| crystal | space group | functional | result |
|---|---|---|---|
| tetragonal Li$_2$PuCl$_6$ (lithium plutonium chloride) | P4$_2$/mnm, #136 | r²SCAN | effective density of states for holes at T = 300 K 2.8e+20 cm⁻³; valence-band separation E$_{v1}$ − E$_{v2}$ within the VBM spin channel 0.00 eV; absolute VBM↑–VBM↓ separation 0.31 eV |
| tetragonal Ca$_2$CrPt$_7$P$_3$ (calcium chromium platinum phosphide) | I$\bar{4}$m2, #119 | r²SCAN | highest spin moment in any atom-centred sphere 3.50 Bohr magnetons |
| trigonal SrAlGeH | P3m1, #156 | r²SCAN | abs(C$_Q$) for Al 4.91 MHz; highest Al NQR frequency 1.47 MHz; electric field gradient V$_{zz}$ at Ge -3.30 ×10²¹ V/m²; asymmetry parameter η of the Ge EFG tensor 0.00; abs(C$_Q$) for Ge 15.6 MHz; highest Ge NQR frequency 2.60 MHz |
| orthorhombic Hf-Mn compound Hf$_2$Mn | Cmcm, #63 | r²SCAN | Fermi-level DOS including spin-orbit effects 0.61 per eV per atom; atomization energy per atom with SOC 5.10 eV per atom |
| monoclinic Ti-Ta-Rh compound Ti$_2$Ta$_3$Rh | C2/m, #12 | r²SCAN | Re ε$_r$ at 633 nm wavelength -5.7; imaginary permittivity ε″ at 633 nm 25 |
| monoclinic Cs$_2$TcCl$_2$F$_4$ | C2/m, #12 | r2SCAN+rVV10 | electric field gradient V$_{zz}$ at F 10.6 ×10²¹ V/m²; asymmetry parameter η of the F EFG tensor 0.10 |
| monoclinic NaSrCrF$_6$ (sodium strontium chromium fluoride) | P2$_1$/c, #14 | r2SCAN+U | elastic constant C$_{46}$ -4.1 GPa |
| Fe2InBr8 | Cm | r2SCAN+U+rVV10 | ΔE$_f$ -0.74 eV per atom |